DFT results

Sr6RhRu2O12 (C2/m); DFT (r2SCAN); elastic constant (C46): 1.2 GPa
Ti4ZnN2 (Cmcm); DFT (r2SCAN); shear modulus: 124 GPa; Young's modulus: 306 GPa; Poisson ratio: 0.24; density: 5.51 g/cm³; hydrostatic bulk modulus: 193 GPa; universal anisotropy index: 0.19
Zr4VFe5 (P4/mmm); DFT (r2SCAN); magnetisation: 0.20 T; spin polarisation at Fermi level: 1 %
Ti2Te3 (R-3c); r²SCAN+rVV10; states at Fermi level with spin-orbit coupling: 0.42 per eV per atom